[PET-MAD-S 1.6 (machine-learned potential)] SrGeF₆ in #225: Voigt–Reuss–Hill shear modulus = 18.83 GPa, VRH Young's modulus = 50.75 GPa, C11 = 146.7 GPa, C12 = 9.68 GPa, C44 = 4.68 GPa, Poisson's ratio (Hill) = 0.347
[PET-OMat-S (machine-learned potential)] RuCu2Al3 in P4/mmm: Voigt–Reuss–Hill shear modulus = 72.46 GPa, VRH Young's modulus = 185.2 GPa, C11 = 212.1 GPa, C12 = 110.3 GPa, C13 = 102.6 GPa, C33 = 196.6 GPa
[MACE-MPA-0 (machine-learned potential)] Zr₂NbBi in #123: Voigt–Reuss–Hill shear modulus = 38.41 GPa, VRH Young's modulus = 99.73 GPa, C11 = 146.5 GPa, C12 = 78.04 GPa, C13 = 56.18 GPa, C33 = 95.55 GPa
[MACE-MPA-0 (machine-learned potential)] ordered Ta₀.₇₅Nb₀.₂₅Ni₃ in #71: Voigt–Reuss–Hill shear modulus = 100.1 GPa, VRH Young's modulus = 261.1 GPa, maximum zone-centre phonon frequency ω_max of the modelled cell = 239.7 cm-1, alloy formation enthalpy from the I4/mmm parent compounds TaNi₃ and NbNi₃ = -2.946 meV atom⁻¹, Poisson's ratio (Hill) = 0.304, longitudinal sound velocity vl (polycrystalline) = 5.656 km/s
[PET-MAD-S 1.6 (machine-learned potential)] In₃Al₂N₄As in #160: Voigt–Reuss–Hill shear modulus = 47.27 GPa, VRH Young's modulus = 126.0 GPa, C11 = 190.5 GPa, C12 = 89.82 GPa, C13 = 80.55 GPa, C33 = 254.1 GPa
[GGA-PBEsol] BaZrNb2O8 in P-3m1: Voigt–Reuss–Hill shear modulus = 21.08 GPa, VRH Young's modulus = 57.04 GPa, C11 = 111.2 GPa, C12 = 68.20 GPa, C13 = 35.13 GPa
[SevenNet-0 (machine-learned potential)] Sc3S2 in R-3c: Voigt–Reuss–Hill shear modulus = 21.44 GPa, VRH Young's modulus = 58.92 GPa, C11 = 100.5 GPa, C12 = 59.82 GPa, C13 = 70.27 GPa, C33 = 101.8 GPa
[rVV10] Ta2W2O11 in R-3m: Voigt–Reuss–Hill shear modulus = 25.56 GPa, VRH Young's modulus = 66.34 GPa, C11 = 151.8 GPa, C12 = 76.92 GPa, C13 = 32.11 GPa
[PET-MAD-S 1.6 (machine-learned potential)] TaNb₂MoAs₄ in #1: Voigt–Reuss–Hill shear modulus = 92.08 GPa, VRH Young's modulus = 231.6 GPa, maximum zone-centre phonon frequency ω_max of the modelled cell = 279.4 cm-1, alloy formation enthalpy from the Pc parent compounds NbMoAs₂ and TaNbAs₂ = -1.796 meV atom⁻¹, Poisson's ratio (Hill) = 0.258, longitudinal sound velocity vl (polycrystalline) = 5.532 km/s
[SevenNet-l3i5 (machine-learned potential)] AgCuIn₄ in #123: Voigt–Reuss–Hill shear modulus = 9.30 GPa, VRH Young's modulus = 26.24 GPa, C11 = 64.01 GPa, C12 = 43.12 GPa, C13 = 41.96 GPa, C33 = 58.51 GPa
[EAM (force field)] L12 PtAu₃ in #221: Voigt–Reuss–Hill shear modulus = 10.11 GPa, VRH Young's modulus = 29.64 GPa, ΔE_mix vs. Fm3̄m Pt and Fm3̄m Au = 24.44 meV atom⁻¹, Poisson's ratio (Hill) = 0.465, longitudinal sound velocity vl (polycrystalline) = 2.866 km/s, vt (polycrystal) = 0.731 km/s
[PET-OMat-S (machine-learned potential)] Hf₄AuS₈ in #216: Voigt–Reuss–Hill shear modulus = 22.16 GPa, VRH Young's modulus = 59.79 GPa, C11 = 83.71 GPa, C12 = 57.28 GPa, C44 = 31.32 GPa, Poisson's ratio (Hill) = 0.349